DFT results

Compound, Space group, Method, Remark, Result
Be2TeO, Cm, LDA, -, directionally averaged hole effective mass (harmonic mean) 0.580 m0; arithmetic mean of the Voigt and Reuss shear moduli 26.74 GPa; polycrystalline Young's modulus (Hill) 69.08 GPa; highest Γ-point phonon frequency of the simulation cell 1034 1/cm; isotropic Poisson ratio (VRH) 0.292; longitudinal sound speed in the polycrystalline material 4.634 km s⁻¹
Be2CdZn2Te5, R3m, PBEsol, -, directionally averaged hole effective mass (harmonic mean) 0.323 m0
BaCuAuF6, C2, r2SCAN, -, directionally averaged hole effective mass (harmonic mean) 1.938 m0; max. atomic spin moment ms 0.673 Bohr magnetons
In3GaSe4I4, P1, r2SCAN+D3(BJ), -, directionally averaged hole effective mass (harmonic mean) 0.609 m0; highest Γ-point phonon frequency of the simulation cell 253.9 1/cm; mixing energy relative to GaSeI and InSeI in the C2/m structure 3.021 meV per atom
KBrCl2, R-3m, mTASK, doubtful, directionally averaged hole effective mass (harmonic mean) 3.241 m0
Zn3SbI3, Pm, PBEsol+U, -, directionally averaged hole effective mass (harmonic mean) 0.239 m0
NaIrS2, P-3m1, GAM, -, directionally averaged hole effective mass (harmonic mean) 1.028 m0; arithmetic mean of the Voigt and Reuss shear moduli 38.21 GPa; polycrystalline Young's modulus (Hill) 96.75 GPa; elastic modulus C11 167.9 GPa; elastic modulus C12 49.00 GPa
SrMgSeTe, R3m, v2-sregTM, -, directionally averaged hole effective mass (harmonic mean) 0.471 m0